First-principles data

crystal & system & method & remark & Huang–Rhys factor in charge state +2, starting from the geometry of charge state +1 & ħω_eff, charge state q = +2, along the +2/+1 configuration coordinate [meV] & ħω_eff, charge state q = +1, along the +2/+1 configuration coordinate [meV] & emission linewidth at 0 K for hole capture by the +1 charge state [eV] \\
\hline
α-GaN & scandium-fluorine pair (ScGa–FN), net spin moment: 0 μB for charge +2, 1 μB for charge +1 & DD-r2SCAN & one charge is never the lowest (negative U); one vibration describes it poorly; such values missed their lab check & 49 & 30 & 31 & 0.49 \\